Calculated properties

compound, symmetry, case, observed, method, remark, result
NaYSSe, R3m, +3% shear strain between [0001] and [1-100], -, r²SCAN, -, threshold energy for strong absorption (10 per micrometer) 3.328 eV; reflectance (589 nm) 18.66 %; index of refraction n for 589 nm light 2.521; optical constant k at λ = 589 nm 0.000; index of refraction n for 193 nm light 2.261; optical constant k at λ = 193 nm 1.709
MgMnSTe, P4/mmm, -, -, vdW-DF-cx, not the ground state; doubtful: it includes the strain energy of another functional's geometry, E_form -0.6 eV atom⁻¹
monoclinic Mg2GeSiO6, "Cc, #9", -2.4% axial strain in the [001] direction, -, r²SCAN, -, longest Mg bond length in the first coordination shell 2.339 Å; mean lateral strain ε_lat 0.544 %
rhombohedral Co2In3Ni2, "R3m, #160", -, -, PBEsol+DMFT, -, maximum PM-phase persistent d-shell moment 1.174 Bohr magnetons; instantaneous d-shell moment (maximum over sites) 1.687 Bohr magnetons; effective mass enhancement 3.044
trigonal PbSi3, "P3m1, #156", -, -, PBEsol, -, density of states within about 0.4 eV of the Fermi energy 0.210 states/eV per atom
rhombohedral Pb2TiBiSe6, "R-3, #148", under biaxial strain of -3% in the (0001) plane, -, r²SCAN, -, density of states within about 0.2 eV of the Fermi energy 0.432 states/eV per atom; energy difference ΔE with respect to the unstrained lattice 7.440 meV per atom; half-trace of the in-plane stress tensor (compression negative) -1.379 GPa
tetragonal Ti2Cu2WRu3, "P4mm, #99", with the lattice vectors of Ta2Ti2WRu3, -, r²SCAN, -, density of states within about 0.2 eV of the Fermi energy 0.655 states/eV per atom; VRH shear modulus G 59.87 GPa; Hill-averaged Young's modulus 145.7 GPa; stiffness matrix element C11 163.0 GPa; stiffness matrix element C13 65.62 GPa; stiffness matrix element C33 119.9 GPa
triclinic Pd6CuAuIn2, "P-1, #2", under biaxial strain of +1.6% in the (001) plane, -, PET-OMat-S (machine-learned potential), -, V/N 17 Å^3/atom
rhombohedral AgAlS2, "R3m, #160", -, "AgAlS2 (chalcopyrite, I-42d): band gap 3.13 eV", r²SCAN, -, calculated band-gap energy 2.2 eV
tetragonal Rb2MgMnF6, "P4/mmm, #123", under biaxial strain of +1% in the (001) plane, -, HSE06, not the ground state, lattice parameter along the a axis 5.951 Å; cell length c 4.153 Å; mass per unit volume 4.111 g/cm^3; mean nearest-neighbor separation 2.230 Å; shortest bond length from Mn to its first coordination sphere 2.076 Å; longest Mn bond length in the first coordination shell 2.177 Å
orthorhombic Mo3VS8, "Cmcm, #63", -, -, r2SCAN+SOC, doubtful: it includes the strain energy of another functional's geometry, total energy with respect to the Pmm2-ordered phase 2.492 meV per atom
monoclinic Mn3TeO8, "P2, #3", -, -, r²SCAN, -, E_form -1.8 eV atom⁻¹